Computed values

| Compound | Space group | System | Theory | Remark | Binding energy Eb between the vacancy and the Ar interstitial (zero-point vibrations omitted, positive if binding is favourable) [eV] | Zero-point-corrected vacancy binding energy E_bind of interstitial Ar (ZPE from r2SCAN, positive when binding is favorable) [eV] |
|---|---|---|---|---|---|---|
| hexagonal TaN | P6̄m2, #187 | bound Ar–vacancy pair, with the vacancy on the Ta site,, Ar with 6 N and 8 Ta neighbors | RPBE on rescaled r2SCAN geometries | not checked against measurements; the small cell strains the interstitial, raising its energy; a lower, broken-up form of the interstitial isn't counted | 9.73 | 9.75 |